When the point defect S$_\text{Bi}$ in hexagonal LiBaBi (P6$_3$/mmc, #194) (1 of 8 replaced) is calculated with DFT (LDA), the computed max. energy gap near E$_F$ is 0.553 eV and the computed E$_{LUMO}$ − E$_{HOMO}$ is 0.000 eV.

When the point defect F$_\text{O}$ (4-fold site) in triclinic Na$_4$MoN$_2$O$_2$ (P$\bar{1}$, #2) (1 of 8 replaced) is calculated with DFT-HSE06, the substitution energy E$_{sub}$ is 0.21 eV.

When monoclinic Mg$_2$MnIBr$_5$ (Cm, #8) is calculated with DFT (LDA) (remark: doubtful: it includes the strain energy of another functional's geometry), the E$_{mix}$ (ref. Mg$_2$MnI$_6$ and Mg$_2$MnBr$_6$, both P$\bar{3}$1m) is 6.884 meV/atom.

When the (10-11) surface of BaGa2Ge2 (P-3m1) (10.0 Å film) is calculated with rev-vdW-DF2 (remark: doubtful: it includes the strain energy of another functional's geometry), the surface energy per unit area is 0.49 J/m2.

We ran MACE-MPA-0 (machine-learned potential) on orthorhombic CoCu$_2$Pd$_6$ (Immm, #71) and found that its compression modulus is 152 GPa.

We ran DFT (LDA) on orthorhombic CaZn$_2$Sb$_2$ (Amm2, #38) and found that its DOS near E$_F$ (about ±0.2 eV) is 0.104 states/eV per atom.

When the point defect Pd$_\text{Ir}$ in cubic HfIrCu$_4$ (F$\bar{4}$3m, #216) (1 of 4 replaced) is calculated with SOGGA, the DOS near E$_F$ (about ±0.4 eV) is 0.559 states/eV per atom.

When the (001) surface plane of MnP-type NiSi (thickness t = 11.0 Å) is calculated with r²SCAN+rVV10 (remark: doubtful: it includes the strain energy of another functional's geometry), the surface energy per unit area is 2.29 J/m2.

We ran PET-OMAD-S (machine-learned potential) on the neutral point defect V$_\text{Ti}$ (site 3 of 3) in rhombohedral Ti$_5$Ga$_2$N$_3$ (R$\bar{3}$m, #166) (vs. pure elements, 40 atoms/cell) and found that its formation energy E$_f$ is 3.31 eV.

When the (010) surface plane of orthorhombic Pd$_3$Sb$_2$ (Ibam, #72) (thickness t = 5.4 Å) is calculated with DFT-PBEsol (remark: doubtful), the DOS near E$_F$ (about ±0.2 eV) is 0.750 states/eV per atom.

We ran DFT-HSE06 on the (100) surface plane of tetragonal CaPdAuGa$_2$ (P4/nmm, #129) (thickness t = 4.2 Å) (remark: doubtful: it includes the strain energy of another functional's geometry) and found that its surface energy per unit area is 0.91 J/m2.

When the (010) surface plane of orthorhombic Pb$_2$CdSe$_2$Te (Immm, #71) (thickness t = 9.1 Å) is calculated with MACE-MPA-0 (machine-learned potential), the surface energy per unit area is 0.19 J/m2.